{"compound": "F adsorbed on clean Au(111), coverage 20.6 nm⁻²", "system": "surface unit cell of 0.87 nm²", "method": "r2SCAN+rVV10", "remark": "a rebuilt layer, which a real surface needn't reach; from a provisional projection", "average ICOHP of the F-Au bonds for added F coordinated to 1 Au [eV]": -3.48, "⟨ICOBI⟩(F–Au), added F, CN_Au = 1": 0.49}